{"compound": "tungsten phosphide", "space_group": "#187", "method": "r2SCAN", "DOS near E_F (about ±0.4 eV) [states/eV per atom]": 0.358}
{"compound": "TiMo2PtS8", "space_group": "#156", "system": "point defect Vac_Mo^{0} (site 2 of 2), supercell size: 36 atoms", "method": "PBE", "DOS near E_F (about ±0.4 eV) [states/eV per atom]": 0.470}
{"compound": "Ti2MnCo", "space_group": "#225", "system": "point defect W_Ti, 1 out of 16", "method": "rSCAN", "DOS near E_F (about ±0.4 eV) [states/eV per atom]": 0.467, "spin polarization ratio near the Fermi energy [%]": 46.98, "maximum local spin moment [Bohr magnetons]": 0.992}
{"compound": "ordered Al0.75In0.25", "space_group": "#139", "method": "PBE", "DOS near E_F (about ±0.4 eV) [states/eV per atom]": 0.462}
{"compound": "ordered Hf0.5Ti0.5N", "space_group": "#1", "system": "point defect Vac_Ti^{0} (site 1 of 3), supercell size: 24 atoms", "method": "r2SCAN", "DOS near E_F (about ±0.4 eV) [states/eV per atom]": 0.309}
{"compound": "GaBSb2", "space_group": "#160", "system": "point defect Si_Sb (next to 3 B and 1 Ga), 1 out of 14", "method": "r2SCAN", "DOS near E_F (about ±0.4 eV) [states/eV per atom]": 0.098}
{"compound": "Hf2Si2PI", "space_group": "#99", "method": "PBE", "DOS near E_F (about ±0.4 eV) [states/eV per atom]": 0.249}
{"compound": "Pb2Ti2P3F3", "space_group": "P2/m", "method": "LDA", "DOS near E_F (about ±0.4 eV) [states/eV per atom]": 0.473}
{"compound": "L12 NbZn3", "space_group": "Pm-3m", "system": "neutral Zn vacancy, 32-atom cell", "method": "PBEsol", "DOS near E_F (about ±0.4 eV) [states/eV per atom]": 0.442}
{"compound": "nickel monoaluminide", "space_group": "#123", "system": "point defect Cu_Ni, -1% (001) epitaxial strain, dopant fraction 1/16", "method": "PBE", "DOS near E_F (about ±0.4 eV) [states/eV per atom]": 0.411}
{"compound": "VTa2NbC4", "space_group": "#25", "method": "rev-vdW-DF2", "DOS near E_F (about ±0.4 eV) [states/eV per atom]": 0.426}
{"compound": "VCoSi", "space_group": "#62", "method": "LDA", "DOS near E_F (about ±0.4 eV) [states/eV per atom]": 0.810}
{"compound": "SnSi3C2Ge2", "space_group": "Pmm2", "system": "Bi substituting for Ge (2-fold site), under +3% of biaxial strain in the (001) plane (on the ordered crystal's own axes), 25% Bi", "method": "PBEsol", "DOS near E_F (about ±0.4 eV) [states/eV per atom]": 0.216}
{"compound": "alpha-tantalum", "system": "substitutional vanadium atom, 1 out of 32", "method": "PBEsol", "DOS near E_F (about ±0.4 eV) [states/eV per atom]": 1.278}
{"compound": "CuPt-ordered InAs0.5Sb0.5", "system": "point defect Si_Sb, 1 out of 7", "method": "PBEsol", "DOS near E_F (about ±0.4 eV) [states/eV per atom]": 0.141}
{"compound": "BaHfCCl", "space_group": "#160", "system": "point defect Sr_Ba, 14.3% Sr-doped", "method": "PBEsol", "DOS near E_F (about ±0.4 eV) [states/eV per atom]": 0.366}
{"compound": "InBNSb", "space_group": "P3m1", "system": "Be substituting for B, 1 in 9", "method": "TPSS", "DOS near E_F (about ±0.4 eV) [states/eV per atom]": 0.147}
{"compound": "copper gallium sulfide", "space_group": "#31", "method": "LDA", "DOS near E_F (about ±0.4 eV) [states/eV per atom]": 0.059}
{"compound": "TiIrSi2", "space_group": "P21/m", "system": "neutral Ir-on-Si antisite (6-fold site), 32-atom cell", "method": "r2SCAN", "DOS near E_F (about ±0.4 eV) [states/eV per atom]": 0.481}
{"compound": "Chevrel-phase BaMo6S8", "method": "r2SCAN", "DOS near E_F (about ±0.4 eV) [states/eV per atom]": 0.461}
{"compound": "L21 LaCu2In", "system": "point defect Pt_Cu, 1 out of 16", "method": "PBE", "DOS near E_F (about ±0.4 eV) [states/eV per atom]": 0.447}
{"compound": "InCu3O2", "space_group": "#166", "system": "point defect Pb_Cu, 8.33% Pb-doped", "method": "PBE", "DOS near E_F (about ±0.4 eV) [states/eV per atom]": 0.186}
{"compound": "Ag3Ga", "space_group": "Pm-3m", "system": "Si substituting for Ga, 1 in 8", "method": "PBEsol", "remark": "doubtful", "DOS near E_F (about ±0.4 eV) [states/eV per atom]": 0.340}
{"compound": "MoSiC2", "space_group": "#156", "system": "point defect Vac_Si^{0} (site 1 of 2), supercell size: 32 atoms", "method": "rev-vdW-DF2", "DOS near E_F (about ±0.4 eV) [states/eV per atom]": 0.464}
{"compound": "Ag6ZnSn", "space_group": "#25", "method": "PBE+D3", "DOS near E_F (about ±0.4 eV) [states/eV per atom]": 0.287}
{"compound": "TaNb2N3", "space_group": "#31", "system": "point defect S_N (next to 5 Nb and 1 Ta), 16.7% S-doped", "method": "AM05", "DOS near E_F (about ±0.4 eV) [states/eV per atom]": 0.202}
{"compound": "TiTa3Al2C2", "space_group": "P3m1", "system": "B substituting for C (next to 6 Ta), 1 in 8", "method": "PBEsol", "DOS near E_F (about ±0.4 eV) [states/eV per atom]": 0.326}
{"compound": "Ti3TaSi8", "space_group": "#21", "system": "point defect Mn_Ti (site 2 of 2), 1 out of 6", "method": "PBE", "DOS near E_F (about ±0.4 eV) [states/eV per atom]": 0.368, "spin polarization ratio near the Fermi energy [%]": 2.90, "M_tot per cell [Bohr magnetons]": 1.103, "maximum local spin moment [Bohr magnetons]": 1.004}
{"compound": "Fe3Pt2Pd3Ni4", "space_group": "#10", "system": "point defect Cu_Ni (next to 4 Fe, 2 Ni, 3 Pd and 3 Pt), 12.5% Cu-doped", "method": "r2SCAN", "DOS near E_F (about ±0.4 eV) [states/eV per atom]": 0.627, "spin polarization ratio near the Fermi energy [%]": -52.72, "M_tot per cell [Bohr magnetons]": 29.23, "maximum local spin moment [Bohr magnetons]": 3.405}
{"compound": "Ca2N", "space_group": "R-3m", "system": "C substituting for N, 8.33% C", "method": "PBEsol", "DOS near E_F (about ±0.4 eV) [states/eV per atom]": 0.344}
{"compound": "PdCoSi4", "space_group": "#123", "method": "AM05", "DOS near E_F (about ±0.4 eV) [states/eV per atom]": 0.246}
{"compound": "Na2SeO", "space_group": "#123", "method": "PBE", "remark": "doubtful: the average over energy may be far from the value at the Fermi level itself, and can even change the other way", "DOS near E_F (about ±0.4 eV) [states/eV per atom]": 0.539}